1. Al5RhZr [P4/mmm, tetragonal]: PET-OMAD-S (machine-learned potential) modulus of rigidity (Hill average) 66.86 GPa, isotropic Young's modulus in the Voigt–Reuss–Hill (VRH) scheme 166.7 GPa, elastic modulus C11 205.9 GPa, elastic modulus C12 48.77 GPa, elastic modulus C13 68.04 GPa, elastic modulus C33 206.9 GPa
2. potassium hexaiodotellurate (K2TeI6) [R-3, rhombohedral]: PET-MAD-S 1.6+D3(BJ) (machine-learned potential) modulus of rigidity (Hill average) 4.25 GPa, isotropic Young's modulus in the Voigt–Reuss–Hill (VRH) scheme 11.45 GPa, elastic modulus C11 19.94 GPa, elastic modulus C12 9.82 GPa, elastic modulus C13 9.16 GPa, elastic modulus C33 15.89 GPa
3. FeMoTi6 [I4/mmm, tetragonal]: EAM (force field) modulus of rigidity (Hill average) 41.13 GPa, isotropic Young's modulus in the Voigt–Reuss–Hill (VRH) scheme 111.5 GPa, elastic modulus C11 218.8 GPa, elastic modulus C12 47.47 GPa, elastic modulus C13 120.6 GPa, elastic modulus C33 138.3 GPa
4. Al4GaIr5 [P4/mmm, tetragonal]: PET-OMat-S (machine-learned potential) modulus of rigidity (Hill average) 88.00 GPa, isotropic Young's modulus in the Voigt–Reuss–Hill (VRH) scheme 233.4 GPa, elastic modulus C11 308.8 GPa, elastic modulus C12 178.6 GPa, elastic modulus C13 186.2 GPa, elastic modulus C33 294.9 GPa
5. Cu4CaP2 [R-3m, rhombohedral]: PET-MAD-S 1.6 (machine-learned potential) modulus of rigidity (Hill average) 30.66 GPa, isotropic Young's modulus in the Voigt–Reuss–Hill (VRH) scheme 82.86 GPa, elastic modulus C11 185.1 GPa, elastic modulus C12 80.50 GPa, elastic modulus C13 46.30 GPa, elastic modulus C33 138.2 GPa
6. CuCsF4 [P4/mmm, tetragonal]: SevenNet-0 (machine-learned potential) modulus of rigidity (Hill average) 21.55 GPa, isotropic Young's modulus in the Voigt–Reuss–Hill (VRH) scheme 55.82 GPa, elastic modulus C11 103.1 GPa, elastic modulus C12 29.63 GPa, elastic modulus C13 22.36 GPa, elastic modulus C33 65.25 GPa
7. Ru3Cr [Pm-3m, cubic]: PET-OMat-S (machine-learned potential) modulus of rigidity (Hill average) 131.1 GPa, isotropic Young's modulus in the Voigt–Reuss–Hill (VRH) scheme 336.5 GPa, elastic modulus C11 359.2 GPa, elastic modulus C12 209.1 GPa, elastic modulus C44 190.3 GPa, ν_VRH 0.284
8. PtZr3Hf3Sb2 [P-62m, hexagonal]: PET-OMat-S (machine-learned potential) modulus of rigidity (Hill average) 46.08 GPa, isotropic Young's modulus in the Voigt–Reuss–Hill (VRH) scheme 122.4 GPa, elastic modulus C11 186.1 GPa, elastic modulus C12 80.78 GPa, elastic modulus C13 102.6 GPa, elastic modulus C33 131.1 GPa
9. BiBaPO6 [P312, trigonal]: SevenNet-0 (machine-learned potential) modulus of rigidity (Hill average) 31.84 GPa, isotropic Young's modulus in the Voigt–Reuss–Hill (VRH) scheme 85.00 GPa, elastic modulus C11 166.0 GPa, elastic modulus C12 95.54 GPa, elastic modulus C13 49.50 GPa, elastic modulus C33 99.52 GPa
10. BaLa2Pt [R-3m]: PET-OMat-S (machine-learned potential) modulus of rigidity (Hill average) 6.08 GPa, isotropic Young's modulus in the Voigt–Reuss–Hill (VRH) scheme 16.19 GPa, elastic modulus C11 31.23 GPa, elastic modulus C12 12.99 GPa, elastic modulus C13 9.23 GPa, elastic modulus C33 22.17 GPa
11. Ni3IrZr3Si5 [R3m, rhombohedral]: MACE-MPA-0 (machine-learned potential) modulus of rigidity (Hill average) 16.19 GPa, isotropic Young's modulus in the Voigt–Reuss–Hill (VRH) scheme 46.52 GPa, elastic modulus C11 162.1 GPa, elastic modulus C12 94.34 GPa, elastic modulus C13 105.7 GPa, elastic modulus C33 158.4 GPa
12. RhFeZr2 [P4/mmm, tetragonal]: MACE-MPA-0 (machine-learned potential) modulus of rigidity (Hill average) 42.89 GPa, isotropic Young's modulus in the Voigt–Reuss–Hill (VRH) scheme 116.8 GPa, E − E(Cmmm) -12.25 meV atom⁻¹, ν_VRH 0.361, longitudinal wave speed c_L in a polycrystal 4.858 km/s, transverse sound velocity v_t of the polycrystalline aggregate 2.263 km/s